We ran PBEsol on r²SCAN geometries on the Sn interstitial in TiSi2 (Cmcm, No. 63) (remark: not checked against measurements; it pushes an atom of Si off its site) and found that its solution energy of Sn relative to bulk Sn is 5.87 eV.